trigonal SrAlSi2 in No. 164 by r2SCAN+D3(BJ)-ATM → density of states within about 0.4 eV of the Fermi level 0.180 states/eV per atom
tetragonal YAu2GaAl in No. 129 by r2SCAN meta-GGA → density of states within about 0.4 eV of the Fermi level 0.413 states/eV per atom
Sr5Ir3O12 in P-62m, Ru substituting for Ir, 1 in 6 by GGA-PBEsol (remark: doubtful: the cells may be in different spin or electronic states, so their differences needn't come from the stated change) → density of states within about 0.4 eV of the Fermi level 0.399 states/eV per atom
orthorhombic Mg2Pt3Al in No. 65, lithium substituting for magnesium (Li_Mg) (site 3 of 3), 1 of 12 replaced by GGA-PBEsol → density of states within about 0.4 eV of the Fermi level 0.214 states/eV per atom
TaW3S2Se6 in P-6m2 by r2SCAN meta-GGA → density of states within about 0.4 eV of the Fermi level 0.169 states/eV per atom
orthorhombic Ta2NbW5 in No. 25 by r2SCAN meta-GGA → density of states within about 0.4 eV of the Fermi level 0.747 states/eV per atom
tetragonal Y2Ru3CoSi4 in No. 115, iron substituting for cobalt (Fe_Co), 1 of 4 replaced by AM05 → density of states within about 0.4 eV of the Fermi level 0.522 states/eV per atom
hexagonal ZrCuAl in No. 187, neutral interstitial boron (B_i), supercell size: 36 atoms by DFT-LDA → density of states within about 0.4 eV of the Fermi level 0.573 states/eV per atom
orthorhombic Hf3Zr3CN5 in No. 25 by AM05 → density of states within about 0.4 eV of the Fermi level 0.267 states/eV per atom
tetragonal ScGeO in No. 129 by HSE06 hybrid DFT → density of states within about 0.4 eV of the Fermi level 0.159 states/eV per atom
Co2Pd3Ni3 in Cm, Pt substituting for Pd (next to 2 Co, 5 Ni and 5 Pd), 1 in 9 by vdW-DF2 → density of states within about 0.4 eV of the Fermi level 1.334 states/eV per atom, spin polarisation near the Fermi level -60.02 %, net spin moment of the cell 19.07 μB, largest spin moment on one atom 1.805 μB
trigonal Y3Pd2In3 in No. 157 by HSE06 hybrid DFT → density of states within about 0.4 eV of the Fermi level 0.490 states/eV per atom
orthorhombic Ti3Nb3Al10 in No. 65, neutral titanium monovacancy (V_Ti) (next to 8 Al and 4 Ti), supercell size: 32 atoms by GGA-PBEsol → density of states within about 0.4 eV of the Fermi level 0.567 states/eV per atom
SrAu6Ga2 in C2/m, neutral Au vacancy (9-fold site), 36-atom cell by r2SCAN meta-GGA → density of states within about 0.4 eV of the Fermi level 0.321 states/eV per atom
cubic Sc6MgZnO2 in No. 225 by MS0 → density of states within about 0.4 eV of the Fermi level 0.516 states/eV per atom, energy of mixing from Sc3ZnO and Sc3MgO in the Pm-3m structure 12.03 meV/atom
rhombohedral LaZr4Se8 in No. 166, tellurium substituting for selenium (Te_Se) (3-fold site), 1 of 16 replaced by DFT-LDA → density of states within about 0.4 eV of the Fermi level 0.452 states/eV per atom
NbMo2CrN2 in P4mm by PBEsol+SOC → density of states within about 0.4 eV of the Fermi level 0.517 states/eV per atom, largest spin moment on one atom 1.994 μB, largest orbital moment on one atom, in size 0.042 μB
L12 Pt3Sn in No. 221, zinc substituting for tin (Zn_Sn), x_Zn = 11.1% by HSE06 hybrid DFT → density of states within about 0.4 eV of the Fermi level 0.314 states/eV per atom
NbTi5O12 in C2/m, neutral Ti vacancy (site 2 of 3), 36-atom cell by r2SCAN+D3(BJ) → density of states within about 0.4 eV of the Fermi level 0.376 states/eV per atom
Pt4S2Se5Te in P3m1, neutral Se vacancy (site 2 of 5), 36-atom cell by rVV10 → density of states within about 0.4 eV of the Fermi level 0.354 states/eV per atom
orthorhombic Sr4Cu2O4BrClI2 in No. 38 by BEEF-vdW → density of states within about 0.4 eV of the Fermi level 0.185 states/eV per atom
tetragonal IrIn8O8 in No. 139 by HSE06 hybrid DFT → density of states within about 0.4 eV of the Fermi level 0.199 states/eV per atom, spin polarisation near the Fermi level -58.52 %, largest spin moment on one atom 0.045 μB
hexagonal CaNi3Al2 in No. 191, barium substituting for calcium (Ba_Ca), 1 of 6 replaced by r2SCAN+rVV10 → density of states within about 0.4 eV of the Fermi level 0.424 states/eV per atom
tetragonal CuNiAl4Ru4 in No. 83 by r2SCAN+rVV10 → density of states within about 0.4 eV of the Fermi level 0.682 states/eV per atom